Computed values

We ran PBE+D3 on the V_Se[0] defect in a sheet of gallium selenide (36-atom cell, Se-rich) (remark: doubtful: it includes the strain energy of another functional's geometry) and found that its formation energy is 2.81 eV.